Calculated properties

[LAK ΔSCF on r²SCAN geometries] amorphous ternary oxide containing indium and zinc in a mole ratio of 1 to 3, Zn atom (neighbours O at 1.97, 2.00 and 2.06 Å; H at 1.63 Å; nearest metal Zn at 2.89 Å; 1.63 Å from the defect) at an O vacancy with one H 3.4 Å away (charge -1; as H on metal; the missing O was bonded to 4 Zn; the metals nearest to the vacant site are In at 1.8 Å, Zn at 1.9 Å, Zn at 1.9 Å, Zn at 2.7 Å and Zn at 3.1 Å) (remark: not checked against measurements; a learned potential made the glass; it may ionize in a larger cell; metals trap two of the electrons, and in HSE06 such forms are almost never as stable as charge +1; without the cell's charged background, about 0.2 eV higher per unit of positive charge): core-level Zn 2p binding-energy shift (relative to its element's mean in the defect-free film) = 0.22 eV
[RPBE//rev-vdW-DF2] Ni(CH2CHCH2)2 adsorbed on Al/Ni-terminated NiAl(110) precovered with 22.4 Ni per nm², 0.94 nm² cell (remark: the same calculation in rev-vdW-DF2 missed its lab check on clean surfaces; the surface itself rearranges; the layer rearranges into a higher form than its reference, and a lower one may exist; an adsorbed state may be short-lived; it binds differently on the clean surface): change in adsorption energy from the clean surface (positive if weaker) = -2.74 eV